Computed values

half-Heusler LuPtSb in F-43m, As substituting for Sb, 1 in 8
functional: LDA
remark: doubtful: it includes the strain energy of another functional's geometry
substitution energy E_sub: 0.39 eV